We ran r2SCAN on Sc5PBiAs3 (Imm2, orthorhombic) and found that its avg. distance from As to its 6 NNs is 2.768 Å.
When MnP-type ZrTe (Pnma, orthorhombic) is calculated with r2SCAN, the calculated band gap Eg is 0.00 eV.
We ran r2SCAN on Zr5TiZn6 (Cmmm) and found that its ΔEf is -0.30 eV per atom.
When a neutral Cr vacancy defect in CrAlF6 (P-31c, trigonal) (calculated in a cell of 48 atoms) is calculated with r²SCAN+rVV10, the total spin moment per cell is 12 μB and the largest atomic spin magnetic moment is 2.366 μB.
We ran TM on the (100) surface of Sr2In3Bi2 (C2/m, monoclinic) (11.2 Å thick film) and found that its electron work function is 3.62 eV.
We ran r2SCAN on an As substitutional on O (site 1 of 4) in Zn2SiO4-V (Imma, orthorhombic) (1 out of 16) and found that its total spin moment per cell is 1 μB and its largest atomic spin magnetic moment is 0.379 μB.
We ran PBEsol on Y3IrAu2In3 (P-62m) and found that its incompressibility is 103 GPa.
We ran MACE-MPA-0 (machine-learned potential) on La3GeS2 (Immm, orthorhombic) and found that its V/N is 27.3 Å3/atom.
When a neutral Sr-on-Ga antisite in SrCaGa4O8 (Imm2) (28-atom cell, from the pure elements) is calculated with HSE06, the formation energy E_f is 2.19 eV.
We ran r2SCAN on neutral W on the Nb site (site 2 of 4) in Nb4W3 (P1, triclinic) (calculated in a cell of 35 atoms) and found that its average outward displacement of the defect's nearest neighbors is -0.015 Å and its max. displacement of host atoms is 0.025 Å.
We ran r²SCAN+rVV10 on the (100) surface of Zr2CoNi (P21/m) (9.8 Å film) and found that its electron work function is 3.83 eV.
We ran PBEsol on TlZnCl3 (C2/m, monoclinic) and found that its V/N is 27.2 Å3/atom.
When the (100) surface of HfTi3P2 (I4mm) (3.6 Å film) is calculated with PBEsol, the electron work function is 3.74 eV.
When neutral P on the As site (site 2 of 4) in Ga6PAs4Sb (Cm, monoclinic) (vs. pure elements, 36 atoms/cell) is calculated with r2SCAN, the formation energy E_f is -0.09 eV.
When TiN is calculated with r2SCAN, the length of lattice vector a is 4.232 Å. In experiments on it, a = 4.24 Å (cubic, 298 K).
When the (10-10) surface of Cu5In (P-62m, hexagonal) (4.0 Å thick film) is calculated with SG4, the calculated band gap Eg is 0.00 eV.
We ran v2-sregTM on Y3Co2Sn3 (P-1) and found that its average DOS within approximately ±0.4 eV of the Fermi level is 0.664 states/eV per atom.
When a film with its surfaces parallel to the (001) planes of Mg2ZnO3 (t_film ≈ 13 Å, surface ∥ parent {100}_cubic, outermost Zn → Hg) is calculated with LDA, the electron work function is 3.83 eV.
We ran r2SCAN on AlInSi2S6 (P312, trigonal) and found that its electron effective mass is 0.27 m0.
We ran rVV10 on Pt4SSe6Te (Cm, monoclinic) (remark: doubtful) and found that its average DOS within approximately ±0.4 eV of the Fermi level is 0.289 states/eV per atom.
When the (11-20) surface of Zr4CSb2As (P-3m1, trigonal) (5.4 Å thick film) is calculated with HSE06, the average DOS within approximately ±0.2 eV of the Fermi level is 0.257 states/eV per atom.
When the (001) surface of Ti5NbAl6 (Immm, orthorhombic) (5.9 Å thick film) is calculated with HSE06, the average DOS within approximately ±0.2 eV of the Fermi level is 0.771 states/eV per atom.
When the (100) surface of Ca2CdSbBi (Cmc2_1, orthorhombic) (4.7 Å thick film) is calculated with HISS, the EA is 3.54 eV.
When the (100) surface of CaRh2GaSi (P4/nmm, tetragonal) (6.2 Å thick film) is calculated with r2SCAN, the average DOS within approximately ±0.2 eV of the Fermi level is 0.401 states/eV per atom.
We ran PBEsol on an Al substitutional on Si in LiInSi2O6 clinopyroxene (1 out of 8) and found that its total spin moment per cell is 1 μB and its largest atomic spin magnetic moment is 0.304 μB.
We ran r2SCAN on neutral Ga on the Ti site in TiPt2Ga (Pmmn, orthorhombic) (calculated in a cell of 32 atoms) and found that its average outward displacement of the defect's nearest neighbors is 0.000 Å and its max. displacement of host atoms is 0.038 Å.
We ran r2SCAN on NaLiV2Se3S (C2/m) and found that its ΔEf is -1.09 eV per atom.
When CaRhGa3 (I4mm, tetragonal) is calculated with r2SCAN, the average DOS within approximately ±0.2 eV of the Fermi level is 0.479 states/eV per atom.
We ran HSE06 on Ti2Se3 (P2_1/m, monoclinic) (remark: doubtful: the average over energy may be far from the value at the Fermi level itself, and can even change the other way) and found that its average DOS within approximately ±0.4 eV of the Fermi level is 0.251 states/eV per atom.
When the (110) surface of TiNiCuAl (F-43m, cubic) (4.2 Å thick film) is calculated with r2SCAN, the mean nearest-neighbour (NN) spacing is 2.400 Å, the slab thickness between the outermost nuclei is 2.097 Å and the minimum distance between any two atoms is 2.349 Å.
We ran r2SCAN on a substitutional W atom in Co (Fm-3m, cubic) (1 out of 27) and found that its energy of substitution is 1.42 eV.
When a Fe substitutional on Cu in wurtzite-stannite Cu2CdSiS4 (1 out of 8) is calculated with M05, the calculated electronic gap between occupied and empty levels is 1.690 eV, the total spin moment per cell is 3 μB and the largest atomic spin magnetic moment is 2.822 μB.